formula, space group, case, theory, remark, result
Ru2Co2PtAl5, P4mm, +2.4% uniaxial strain along [001], DFT-PBE, -, magnetization M 0.03 μ_B/atom
HfS₂, -, 2D form, DFT (LDA), -, average distance from each atom to its closest neighbor 2.511 angstrom; z_max − z_min of the atomic positions 2.877 angstrom; a 3.564 angstrom; average distance from the S site to its 3 nearest neighbors 2.511 angstrom
YGaN2, R-3m, -, r²SCAN+rVV10, -, directionally averaged hole effective mass (harmonic mean) 0.734 m₀
SrZn2N2, P2/m, "+1.6% uniaxial strain along [100], other dimensions held", rev-vdW-DF2, -, density of states N(E) averaged over approximately E_F ± 0.2 eV 0.211 states/eV per atom; strain-induced change in total energy 1.538 meV per atom; uniaxial normal stress (compression negative) 1.970 GPa
ZnAl2PbO6, P-6m2, -, DFT (r2SCAN), -, volume per atom 11.5 Å³/atom
Ca₂FeTaO₆, "I4/m, #87", -, DFT-PBE, not the ground state, volume per atom 12.1 Å³/atom
In₃GaSb₄, "Pmm2, #25", -, RPBE, -, volume per atom 35.7 Å³/atom
LaY₅Ta₂O₁₄, "C2/m, #12", -, SevenNet-l3i5 (machine-learned potential), -, formation energy -3.39 eV/atom
BaSr₂Pb₃O₉, "P4/mmm, #123", -, SevenNet-l3i5 (machine-learned potential), -, formation energy -1.63 eV/atom
HfTi3O8, Cm, -, DFT-PBEsol, -, volume per atom 12.5 Å³/atom
Ni₂CuAl₃, "Pm, #6", (100) in-plane biaxial strain of +1.5%, DFT-PBEsol, -, density of states N(E) averaged over approximately E_F ± 0.2 eV 0.405 states/eV per atom; strain-induced change in total energy 2.652 meV per atom; average of the two in-plane principal stresses (tension taken as positive) 2.322 GPa
Mo₃S₄Se₂, -, 2D form, DFT-PBEsol, -, computed direct band gap 1.713 eV